Simulation summary

Crystal; Symmetry; System; Theory; Result
monoclinic CuAlSTe(010) slab; Cc; 15.9 Å thick film; DFT-PBEsol; calculated band gap 0.9 eV
La2PtCuGe4; Amm2; (010) surface, 4.3 Å film; DFT-r2SCAN; electronic density of states near the Fermi level (within about 0.2 eV) 0.446 states/eV per atom